DFT results

RPBE//rev-vdW-DF2 gives the elementary step (CH₃)₃CNH₂* + O* → CH₃C(CH₂)(CH₃)NH₂* + OH* on Ru(0001) an activation barrier from reactants adsorbed at infinite separation of 1.68 eV.